{"formula": "monoclinic Cl4Hf", "sg": "P2/c", "case": "+1% isotropic strain within the (001) plane", "xc": "DFT-LDA", "remark": "doubtful", "hole mass (harmonic mean over directions) [m_e]": 1.705}
{"formula": "monoclinic BiO6Pb2Ta", "sg": "C2/m", "case": "under biaxial strain of -3% in the (100) plane, other dimensions fixed", "xc": "MACE-MPA-0 (machine-learned potential)", "energy relative to the unstrained cell [meV/atom]": 27.49, "mean in-plane stress, positive in tension [GPa]": -10.36}
{"formula": "orthorhombic CTe2", "sg": "Ibam", "xc": "rVV10", "volume [Å³/atom]": 33}
{"formula": "cubic Ca6CrO7S", "sg": "F-43m", "xc": "DFT (r2SCAN)", "density [g/cm³]": 3.192, "mean distance to the nearest neighbour [Å]": 2.183, "lattice constant a [Å]": 9.685, "mean distance from the Cr site to its 6 nearest neighbours [Å]": 2.009}